Calculated properties

Formula  Case  Functional  Remark  ¹¹⁵In NQCC (C_Q) [MHz]  Electric-field-gradient (EFG) asymmetry η
amorphous InGaZnO4 (cooled at 270 K/ps)  In atom (bonded to 5 O; 3.43 Å from the defect) at interstitial H (charge +1; as a hydroxyl; nearest metals In at 2.7 Å, Zn at 2.8 Å, In at 2.8 Å, In at 3.1 Å and In at 3.1 Å)  r²SCAN  such values missed their lab check, which had only other elements; a learned potential made the glass; includes a lasting rearrangement of the glass  313  0.27